At the r2SCAN level, an O atom (bonded to 2 In, 1 Ga and 1 Zn; 3.61 Å from the defect) at an O vacancy (charge 0; the missing O was bonded to 2 In and 2 Zn; nearest metals In at 1.6 Å, In at 1.9 Å, Zn at 2.4 Å, Zn at 3.1 Å and Ga at 3.6 Å) in amorphous InGaZnO4 of low density (5.53 g/cm³) (remark: such values missed their lab check; a learned potential made the glass) shows a ¹⁷O quadrupole coupling constant (C_Q) of 2.15 MHz and an EFG asymmetry parameter η of 0.54.